{"formula": "PbSnSe2", "sg": "P4/mmm", "xc": "r2SCAN+rVV10", "Pb 6s projected DOS at the Fermi level (states/eV per Pb atom)": 0.00, "Pb 6p projected DOS at the Fermi level (states/eV per Pb atom)": 0.007, "Sn 5s projected DOS at the Fermi level (states/eV per Sn atom)": 0.003, "Sn 5p projected DOS at the Fermi level (states/eV per Sn atom)": 0.017, "Se 4p projected DOS at the Fermi level (states/eV per Se atom)": 0.003}